Calculated properties

| compound | system | functional | remark | result |
|---|---|---|---|---|
| thermal ALD of CoSi2 on Co/Si-terminated CoSi2(110) from Co(tmeda)Cl2, then SiH2I2 | doses: 10 Pa for 2 s then 100 Pa for 10 s, with 5 s purges, tmeda: tetramethylethylenediamine | a mean-field microkinetic model on r2SCAN+rVV10//rev-vdW-DF2 (worse than guessing on published processes) | this model missed its lab check; growth from the precursor alone may be false; the model has no sink for the precursor's carbon, so any that stays limits growth; some by-products' volatility is assumed; self-limited growth, with solid C favoured | net Co atom uptake per ALD cycle at 400 °C 1.4 atoms/nm²; net Si atom uptake per ALD cycle at 400 °C 2.8 atoms/nm² |
| thermal ALD of Co on Co(0001) from Co(EtCp)2, then H2O2 | doses: 10 Pa for 2 s then 100 Pa for 10 s, with 5 s purges | a mean-field microkinetic model on rev-vdW-DF2 (worse than guessing on published processes) | this model missed its lab check; may miss an oxide, with no Hubbard U; the model has no sink for the precursor's carbon, so any that stays limits growth; saturation is unsure, as dense layers rebuild the surface; self-limited growth | net Co atom uptake per ALD cycle at 300 °C 1.3 atoms/nm²; net Co atom uptake per ALD cycle at 400 °C 1.3 atoms/nm² |